First-principles data

At the revPBE level, BaSrNbTiO6 [P4mm] (+2.4% biaxial strain in the (001) plane) shows an average DOS within approximately ±0.2 eV of the Fermi level of 0.215 states/eV per atom.